Computed values

An In atom (bonded to 6 O; 3.62 Å from the defect) at an O vacancy with one H 3.6 Å away (charge -1; as H on metal; the missing O was bonded to 3 In and 1 Ga; the metals nearest to the vacant site are Ga at 1.3 Å, In at 1.7 Å, In at 2.6 Å, In at 2.6 Å and In at 3.7 Å) in amorphous indium gallium oxide with an atomic In:Ga ratio of 3:1 was studied in HSE06 on r2SCAN geometries (remark: such values missed their lab check, which had only other elements; a learned potential made the glass; metals trap two of the electrons, and in HSE06 such forms are almost never as stable as charge +1), where its ¹¹⁵In NMR quadrupolar coupling parameter C_Q equals -129 MHz. The reaction GaCH3(g) + H* → GaH(CH3)* (insertion in a surface bond) at a surface Ge atom on Ge(111):H (1.25 nm² cell) was studied in transition-state theory on RPBE//r2SCAN+rVV10 (remark: not checked against measurements), where its log10 of the reaction rate per free site in s⁻¹ from the gas at 1 Torr and 300 °C equals -3.7, its log10 of the reaction rate per free site in s⁻¹ from the gas at 1 Torr and 400 °C equals -2.8 and its log10 of the reaction rate per free site in s⁻¹ from the gas at 1 Torr and 500 °C equals -2.1. the reactant complex of the gas-phase abstraction Sb(N(CH3)2)3 + Cl → Sb(CH3NCH2)(N(CH3)2)2 + HCl (doublet) was studied in ωB97X-D3(BJ), where its length of the C–H bond that is cleaved in the reaction equals 1.10 Å, its carbon-hydrogen bond order from Mayer analysis for the bond that the reaction breaks equals 0.95, its r_Cl–H (bond formed during the reaction) equals 2.88 Å and its Mayer bond index of the Cl-H bond that the reaction creates equals 0.00. Within ωB97M-V//ωB97X-D3(BJ), the BCl2(hmds) + e⁻ → BCl2⁻ + hmds DEA channel in the gas phase (hmds: bis(trimethylsilyl)amido) (remark: not checked against measurements) is found to have an Eth (thermochemical, 0 K) of 4.30 eV. An Y_Al-Zn_Al pair in wurtzite AlN (P63mc) (charge 0, spin 1/2, about Cs symmetry, nucleus: N with 4 Al at 1.89 to 1.90 Å, 2.99 Å from the atom with the most spin, mean of 2 alike) was studied in DD-PBE0 on HSE06 geometries, where its isotropic part of the nitrogen-14 hyperfine tensor equals 1.49 MHz, its ¹⁴N anisotropic hyperfine constant b (A∥ = a + 2b) equals 1.23 MHz, its quadrupolar coupling constant CQ for nitrogen-14 equals -0.15 MHz and its ∫(ρ↑ − ρ↓) dV over the atom's Voronoi cell equals 0.020 electrons. Within rev-vdW-DF2, the dissociation of adsorbed CNH2 into adsorbed CNH and H on the Co/Si-terminated CoSi2(110) surface (remark: not checked against measurements) is found to have a reaction energy at infinite separation of the adsorbed species of 0.24 eV. Within r2SCAN+rVV10, the band of the bend of OH bonded to Hf and Ti (one mode per cell) at the reacting site after the step Hf-O-H* + TiCl4 → Hf-O-TiCl3* + HCl (earlier: HfCl4 binds at O-H and loses Cl as HCl, then H2O replaces the grafted group's Cl with OH, releasing HCl (three times)) on Q³ α-cristobalite SiO2(101) surface (4.9 SiOH nm⁻²) (1.6 nm² cell) (remark: not checked against measurements; the product may have lower forms) is found to have an infrared intensity per cell for polarization perpendicular to the surface of 91 km/mol. C on O's site with added H near the interface of amorphous HfO2 on amorphous InGa3Zn2O8 (6.8 Å into the amorphous InGa3Zn2O8 from interface 2) was studied in HISS (remark: one site in one model; the glass itself may hold the carrier; the passivant doesn't stay bonded at the defect; includes a wider rearrangement of the stack; an unsure charge correction; the same calculation in HSE06 missed its lab check), where its Et − Ev (+7/-1), a-InGa3Zn2O8 equals 3.35 eV. A N_O-Sc_Hf pair in monoclinic HfO2 (P21/c) (charge +1, spin 1/2, on the O site with 3 Hf at a mean 2.08 Å, about C1 symmetry, nucleus: Sc with 6 O at 2.05 to 2.26 Å and 1 N at 2.13 Å, part of the defect, 2.13 Å from the atom with the most spin) was studied in hybrid DFT (HSE06) (remark: not checked against measurements), where its ⁴⁵Sc quadrupolar coupling constant CQ equals 21.7 MHz and its ηQ equals 0.53. He trapped at a vacancy of Ti in Ti5Si3 (P63/mcm) (the lowest of the inequivalent Ti sites) was studied in PBEsol on rescaled r2SCAN geometries (remark: not checked against measurements), where its base-10 logarithm of the number of vacancies per host atom needed to bind half of the helium atoms at 100 °C equals -11.3, its base-10 logarithm of the number of vacancies per host atom needed to bind half of the helium atoms at 400 °C equals -6.6 and its base-10 logarithm of the number of vacancies per host atom needed to bind half of the helium atoms at 800 °C equals -4.4. cubic NV (Fm-3m) (in tension along [100], other stresses relaxed) was studied in DFT (r2SCAN) (remark: in r2SCAN the structure is unstable, or nearly so, even before it's strained; run without spin, though a magnetic state lies lower at the highest stress), where its transverse strain along [010] at 15% tensile strain equals -2.5 %, its transverse strain along [010] at 17.5% tensile strain equals -2.8 % and its transverse strain along [010] at 20% tensile strain equals -3.1 %. Within DFT (r2SCAN), an interstitial Ag atom in fluorinated silicate glass (SiOF) containing 7% F (charge 0, mean over cells' lowest sites) (remark: this method missed its lab check; the glass is a bond-switching model) is found to have a minimum interatomic distance to Ag of 3.09 Å. H3O⁺-mediated Mo–O bond hydrolysis in MoO2(OH)–OMoO2OH (MoO3 cluster model) in aqueous solution (1 further explicit water, etchant at 1 mol/L, hydrolysis) was studied in ωB97M-V/SMD//B3LYP-D4 (remark: this method missed its lab check; includes the metal's uptake of water; the metal may hold too few waters; with so few waters the separated reactants lie too high, so the etchant seems too reactive; forms with a further bridge, which can be much lower, were left out), where its ΔE_elec of the reactant complex vs. separated reactants equals -59.4 kJ mol⁻¹, its electronic energy of the transition state relative to the separated reactants (Mo-O breaks and H transfer) equals -1.2 kJ/mol and its relative electronic energy of the product complex (separated reactants set to zero) equals -10.6 kJ mol⁻¹. Within r2SCAN+rVV10, Hf(NEtMe)4 adsorbed on bare TiN(111), ending in Ti (coverage 0.68 per nm², intact) (remark: the slab's magnetism is unchecked; the slab's magnetism is probably much exaggerated; at best metastable, as a reacted form is lower in r2SCAN+rVV10) is found to have a net charge of the adsorbed species by Bader partitioning of -1.38 e, a Φ(with adsorbate) − Φ(without adsorbate) of -1.52 eV and a magnitude of the net Hirshfeld spin moment on the adsorbate of 0.90 Bohr magnetons. Ge_Hf in hafnon (HfO4Si) (net spin 0 μB at charge 0 and 1 μB at charge -1) was studied in DFT (r2SCAN) (remark: one charge is never the lowest (negative U); such energies were too low in their lab check), where its vertical luminescence energy for conduction-band electron capture, initial defect charge 0 equals 1.17 eV, its vertical excitation energy from the defect level to the CBM, initial charge state -1 equals 4.13 eV, its vertical PL energy, valence band hole captured by the defect at q = -1 equals 1.86 eV and its optical ionization energy (vertical) for hole detrapping from charge 0 equals 4.83 eV. aqueous Ga-N scission with H3PO4 as the etching species (GaCl2(H2O)-NH2 cluster for GaN) (3 further explicit waters, etchant at 1 mol/L, a path on which the metal first binds the new group) was studied in ωB97M-V/C-PCM//B3LYP-D4 (remark: this method missed its lab check; the metal has fewer neighbors than in many solids, so may react far more easily than its film; the metal may hold too few waters; ωB97M-V's barriers on metals are below measured ones), where its activation free energy at 25 °C (largest rise from the reactants or any earlier minimum) equals 48.3 kJ mol⁻¹ and its base-10 logarithm of the per-bond Eyring rate in s⁻¹ at 25 °C and an etchant concentration of 1 mol L⁻¹ equals 4.3.